Nb6O3SiC2 (C2, #5) was studied in PBE (remark: doubtful: it includes the strain energy of another functional's geometry), where its Nb2OC–Nb2OSi mixing energy (Imm2 endmembers as reference) equals 119.2 meV/atom.